Calculated properties

With r2SCAN, we obtain for the (10-10) surface of UHg2 in P6/mmm (17.6 Å film) a work function of 4.3 eV.
With rVV10, we obtain for a 2D slab of MnCoNiSe₃ in P2₁/m (1 ML) (remark: doubtful) a work function of 4.9 eV.
Calculations on a (001)-oriented La₂Ni₃Si₂ surface in C2/m (thickness t = 5.9 Å) with r2SCAN yield a work function of 3.6 eV.
With r2SCAN+D3(BJ), we obtain for I_Te (next to 3 Ga) in a sheet of In₂Ga₄Te₃S₃ (sublattice concentration 1/9) (remark: doubtful) a work function of 4.1 eV.
With N12, we obtain for the (010) surface of W2Si in Fddd (6.3 Å film) a work function of 4.1 eV.
With r2SCAN, we obtain for a (110)-oriented La₃RhAu surface in Cmcm (thickness t = 11.7 Å) a work function of 2.8 eV.
Calculations on a (112̄0)-oriented Ba₂PdAu₆Si surface in R3̄m (thickness t = 9.9 Å) with BEEF-vdW yield a work function of 4.2 eV.
Calculations on the (10-10) surface of VMoP2 in P-3m1 (10.9 Å film) with AM05 yield a work function of 4.6 eV.
Calculations on a film with its surfaces parallel to the (0001) planes of cobalt (Co) (t ≈ 15 Å, outermost Co atoms replaced with Ni) with HSE06 yield a work function of 4.7 eV.
Calculations on a (110)-oriented BaCa₄Zn surface in P4/mmm (thickness t = 5.4 Å) with r2SCAN yield a work function of 2.6 eV.
Calculations on a film with its surfaces parallel to the (001) planes of HfAg (t ≈ 13 Å, outermost Hf atoms replaced with Ta) with r2SCAN yield a work function of 4.7 eV.
Calculations on a 2D slab of ordered ZrSe₀.₅Te₁.₅ in P3̄m1 (2 monolayers) with r2SCAN+SOC (remark: doubtful) yield a work function of 5.0 eV.
Calculations on a (101̄0)-oriented Co₅Ni surface in P6̄2m (thickness t = 3.7 Å) with r2SCAN yield a work function of 4.5 eV.
With LDA, we obtain for a (100)-oriented AuIn₆Bi₂ surface in P2/m (thickness t = 13.4 Å) a work function of 4.3 eV.
Calculations on the (110) surface of CaYPt2 in Fm-3m (4.9 Å film) with r2SCAN yield a work function of 2.8 eV.
With HSE06, we obtain for a (110) film of Zr4N (about 11 Å thick, with Sn for the outermost Zr) a work function of 4.8 eV.
With HSE06, we obtain for a (101̄0)-oriented In₅Sn surface in R32 (thickness t = 4.9 Å) a work function of 4.1 eV.
Calculations on the (100) surface of Ba2Au5Ga in I4mm (13.0 Å film) with r2SCAN (remark: doubtful: the cells may differ in a second way, such as a distortion that only some of them made, so their differences needn't come from the stated change) yield a work function of 3.8 eV.
Calculations on a (100)-oriented ScPd₅Ag₂ surface in I4/mmm (thickness t = 6.0 Å) with HSE06 yield a work function of 4.4 eV.
Calculations on a 2D slab of MgMoF₆ in C2/m (2 monolayers) with LDA yield a work function of 6.1 eV.
Calculations on a (010)-oriented Sn₅BiSe₆ surface in C2/m (thickness t = 6.2 Å) with r2SCAN+SOC (remark: doubtful) yield a work function of 4.2 eV.
With r2SCAN, we obtain for the (100) surface of Ir2Rh in I4/mmm (6.7 Å film) a work function of 4.7 eV.
Calculations on the (11-20) surface of Mg2Pd3Sb in P-3m1 (6.8 Å film) with r2SCAN+D3(BJ) yield a work function of 4.4 eV.
Calculations on a (100)-oriented GdRuSi surface in P4/nmm (thickness t = 4.2 Å) with r2SCAN yield a work function of 3.5 eV.